First-principles data

MgRuCoSi(110) slab (space group No. 216), 6.2 Å film; HSE06; calculated band gap 0.00 eV
Sr₂Pt₃Al₄Ge (space group No. 115), Ga on the Ge site (Ga_Ge), 1 in 4; MS-PBEl (remark: doubtful: it includes the strain energy of another functional's geometry); ΔE_sub -0.07 eV
β-zinc(II) oxalate, Ag on the Zn site (Ag_Zn), 1 in 4; r2SCAN+D3(BJ); total magnetic moment per cell 1 μ_B; maximum local spin moment 0.493 μ_B
Mo₂IrCo (space group No. 123); r2SCAN; a-axis length 2.700 Å; unit-cell edge length c 7.550 Å; D_calc 13.37 g/cm^3; mean NN distance 2.638 Å; minimum interatomic distance 2.617 Å
FeN2 (space group Pnnm), (010) surface, 6.8 Å film; TM (remark: doubtful: it includes the strain energy of another functional's geometry); surface energy γ 2.23 J m⁻²
BaSr₃Ir₈Cu₂Sb₆ (space group No. 42); PET-OMat-S (machine-learned potential); ΔE_f -0.38 eV per atom
SrAu₆Si (space group No. 166); r2SCAN+rVV10; average DOS within approximately ±0.2 eV of the Fermi level 0.329 states/eV per atom
Ca₂PtAu (space group No. 225), neutral vacancy on the Pt sublattice (V_Pt), 32-atom cell; r2SCAN; average displacement of first-nearest-neighbor atoms away from the defect site 0.052 Å; maximum displacement of a host atom from its unrelaxed position 0.052 Å
CaMgAg₅ (space group No. 119); r2SCAN; ΔE_f -0.21 eV per atom
IrSbS(010) slab (space group No. 29), 12.0 Å film; PBEsol; calculated direct gap E_g,dir 0.378 eV
WPt2Ni (space group I4/mmm); PBEsol (remark: without LO-TO splitting); maximum zone-center phonon frequency (no LO-TO splitting) 212 1/cm
SrHf3N4 (space group P63/mmc), neutral Sr interstitial, 48-atom cell, from the pure elements; r2SCAN; ΔE_f 9.99 eV